DFT results

Crystal & Space group & System & Functional & Electron affinity [eV] \\
\hline
WSeTe & Imm2 & sheet, 2 layers & rev-vdW-DF2 & 3.9 \\
KCrS$_2$ (potassium chromium disulfide) & R$\bar{3}$m & (11$\bar{2}$0) surface plane, thickness t = 7.2 Å & PBE & 2.9 \\
Sb$_2$Se$_2$Te & R$\bar{3}$m & two-dimensional (2D) nanosheet, thickness of 3 layers & PBE0@PBE & 4.3 \\
AlLa$_2$O$_6$Sc & R$\bar{3}$ & (11$\bar{2}$0) surface plane, thickness t = 8.3 Å & PBEsol & 2.3 \\